compound  symmetry  system  method  result
Ba4PdPt  C2/m, #12  -  r2SCAN+rVV10  computed band gap with spin-orbit coupling 0.00 eV
ZnSi0.5Ge0.5P2  I-42d, #122  configurationally random alloy  HSE06 hybrid DFT  computed band gap with spin-orbit coupling 1.95 eV; computed least direct gap 2.00 eV; computed gap bowing 0.08 eV
HgTe0.5Se0.5  P3221, #154  configurationally random alloy  HSE06 hybrid DFT  computed band gap with spin-orbit coupling 1.11 eV; computed least direct gap 1.29 eV; computed gap bowing 0.23 eV
SnSe0.5S0.5  Pnma, #62  configurationally random alloy  HSE06 hybrid DFT  computed band gap with spin-orbit coupling 1.10 eV; computed least direct gap 1.37 eV; computed gap bowing -0.03 eV
TeS0.25O1.75  P41212, #92  configurationally random alloy  HSE06 hybrid DFT  computed band gap with spin-orbit coupling 2.98 eV
Zn0.371Hg0.629Te  F-43m, #216  configurationally random alloy  HSE06 hybrid DFT  computed band gap with spin-orbit coupling 0.46 eV; computed gap bowing 0.35 eV
La3Sn  Pm-3m, #221  -  r2SCAN meta-GGA  computed band gap with spin-orbit coupling 0.00 eV
Cu2CdSnSeS3  I-42m, #121  configurationally random alloy  HSE06 hybrid DFT  computed band gap with spin-orbit coupling 0.95 eV; computed gap bowing 0.02 eV
MgAlRhO4  Fd-3m, #227  configurationally random alloy  HSE06 hybrid DFT  computed band gap with spin-orbit coupling 3.64 eV
Mg2Ge0.114Si0.886  Fm-3m, #225  configurationally random alloy  HSE06 hybrid DFT  computed band gap with spin-orbit coupling 0.53 eV; computed gap bowing 0.02 eV
Sb1.792Bi0.208S3  Pnma, #62  configurationally random alloy  HSE06 hybrid DFT  computed band gap with spin-orbit coupling 1.74 eV; computed least direct gap 1.95 eV; computed gap bowing -0.01 eV; bowing with spin-orbit coupling 0.50 eV
Hf0.625Sn0.375O2  Pbcn  random alloy  HSE06 hybrid DFT  computed band gap with spin-orbit coupling 5.04 eV
Zn0.75Be0.25SiN2  Pna21, #33  configurationally random alloy  HSE06 hybrid DFT  computed band gap with spin-orbit coupling 5.39 eV; computed least direct gap 5.63 eV; computed gap bowing 1.50 eV
Ge0.255Si0.745  Fd-3m, #227  configurationally random alloy  HSE06 hybrid DFT  computed band gap with spin-orbit coupling 1.05 eV; computed gap bowing 0.18 eV
Sb2S1.125Se1.875  Pnma  random alloy  HSE06 hybrid DFT  computed band gap with spin-orbit coupling 1.54 eV; computed least direct gap 1.74 eV; computed gap bowing 0.14 eV
CuSc0.5Ga0.5O2  R-3m  random alloy  HSE06 hybrid DFT  computed band gap with spin-orbit coupling 3.07 eV; least direct gap at the points calculated 3.82 eV; computed gap bowing 0.82 eV